Na3VO4·3H2O (space group R3, no. 146) by HSE06 => electronic contribution to the dielectric constant 2.58, refractive index n 1.61, refractive index anisotropy (Δn) 0.032, sub-gap reflectivity R 0.054, electronic contribution to the polarizability 13.0 Å³ per formula unit